1. Zn3SSeTe (Imm2), (100) surface, 6.0 Å film: HSEsol electron affinity 3.46 eV
2. Al1 Ga2 In1 S6 (C2/c), (001) face, film thickness 6.2 Å: LDA electron affinity 4.40 eV
3. Au1 In1 Te2 (Pccm), freestanding sheet, layer count 4: rVV10 electron affinity 4.80 eV
4. AgAlO2 (P63/mmc), (10-10) surface, 7.5 Å film: HSE06 electron affinity 3.38 eV
5. Al5 As2 P2 Sb1 (Cm), (010) face, film thickness 4.0 Å: r²SCAN electron affinity 3.61 eV
6. Bi2 Ge1 Se5 Sn1 (Cm), (010) face, film thickness 8.7 Å: LDA electron affinity 4.61 eV
7. BaSiF6 (barium fluorosilicate) (Fm-3m), (110) face, film thickness 12.1 Å: TASK electron affinity 0.38 eV
8. Bi1 In1 Sb2 Te6, freestanding sheet: LDA (remark: doubtful) electron affinity 5.08 eV
9. Pt3TeS2Se3, sheet: PBEsol (remark: doubtful) electron affinity 4.17 eV
10. ZrSnO4 (I-4m2), (100) surface, 5.9 Å film: HSE06 electron affinity 3.23 eV
11. Ag1 Cl5 K4 (I4), (110) face, film thickness 13.5 Å: r²SCAN+D3(BJ) electron affinity 1.14 eV
12. Ca1 Hg1 P2 Sr1 (Cmc21), (110) face, film thickness 12.3 Å: vdW-DF3-opt1 electron affinity 2.61 eV
13. B1 C3 K2 N3 (Fdd2), (010) face, film thickness 6.6 Å: HSE06 electron affinity 1.00 eV
14. Al1 B3 N4 (R3m), (11-20) face, film thickness 5.4 Å: WC electron affinity 2.37 eV
15. RbPS3 (Immm), (110) surface, 5.4 Å film: PBEsol electron affinity 3.27 eV
16. Al5 As1 P1 Sb3 (R3m), (11-20) face, film thickness 4.2 Å: LDA electron affinity 3.71 eV
17. Ag1 In1 S1 Te1 (Cc), (010) face, film thickness 13.0 Å: LDA electron affinity 4.67 eV
18. Br5 Cs2 I1 Ti1 (I4mm), (100) face, film thickness 11.5 Å: r²SCAN electron affinity 4.82 eV
19. SrV2O6 (strontium metavanadate) (C2/m), (010) face, film thickness 3.6 Å: r²SCAN electron affinity 4.41 eV
20. Be1 S5 Zn4 (R3m), (11-20) face, film thickness 7.4 Å: r²SCAN electron affinity 3.13 eV
21. P5 Sb1 (P21/m), (001) face, film thickness 10.8 Å: SG4 electron affinity 4.60 eV
22. CdGaAsS (R3m), (11-20) surface, 4.0 Å film: MS-B86bl electron affinity 3.15 eV
23. Ca1 Mg1 P2 Se6, point defect V_Se⁰ in a sheet, 30 atoms per supercell: HISS (remark: doubtful) electron affinity 3.70 eV
24. Al2 As1 In3 Sb4 (C2), (100) face, film thickness 5.0 Å: LDA electron affinity 4.01 eV